First-principles data

Task: estimate the HSE06 result for an interstitial O2 molecule in amorphous InGaZnO4 of low density (4.75 g/cm³) (mean over sites beside voids, Fermi level at the conduction band minimum, against O2 gas) (remark: a learned potential made the glass; not checked against measurements, and a related check on crystals missed; without dispersion).
Answer: defect formation energy E^f[X^q] for q = 0 -0.02 eV, defect formation energy E^f[X^q] for q = -1 -0.51 eV and defect formation energy E^f[X^q] for q = -2 -0.49 eV

Task: estimate the r²SCAN+rVV10 result for an O vacancy near the interface of amorphous Al2O3 on monolayer MoS2 (2.6 Å into the amorphous Al2O3 from interface 2, at a site bonded to 3 Al, Fermi level at the VBM of monolayer MoS2, against O2 molecules) (remark: one site in one model; not checked against measurements).
Answer: E^f (q = +1) 4.54 eV and E^f (q = 0) 6.36 eV

Q: What does r2SCAN give for N vacancy close to the GaN(0001)/HfO2 interface (1.5 Å into the GaN from interface 1, the Ga face, (0001), of GaN against HfO2, at a site bonded to 4 Ga, Fermi level at the VBM of GaN, against N2 molecules) (remark: one site in one model; not converged with the cell's size; not checked against measurements)?
A: The E^f (q = -2) is 9.19 eV and the E^f (q = -3) is 12.34 eV.

Task: estimate the HSE06 result for interstitial C near the interface of nitrided SiO2 on the polar faces of 4H-SiC (5.5 Å into the amorphous SiO2 from interface 1, the Si face, (0001), of 4H-SiC against nitrided SiO2, bonded to 1 O + 1 Si at charge +2, bonded to 1 O + 2 Si at charge -1, Fermi level at the VBM of 4H-SiC, against graphite) (remark: one site in one model; includes a wider rearrangement of the stack; the defect moves or rebonds away from this site; not checked against measurements).
Answer: E^f (q = -1) 7.15 eV